First-principles data

We ran r2SCAN on LiNbIrAl in P-43m and found that its mean density of states in a window of roughly ±0.4 eV centred on E$_F$ is 0.323 states/eV per atom and its ΔE vs. F-43m order is 342.5 meV per atom.
We ran r2SCAN on Ru$_3$Ir$_2$Ni$_2$ in R-3m (+2% biaxial strain parallel to (10-10)) and found that its a is 2.651 Å, its c is 45.45 Å, its ρ$_{calc}$ is 14.27 g/cm^3, its average nearest-neighbor distance ⟨d$_{NN}$⟩ is 2.626 Å, its shortest bond length from Ni to its first coordination sphere is 2.618 Å and its maximum first-shell bond length around nickel is 2.715 Å.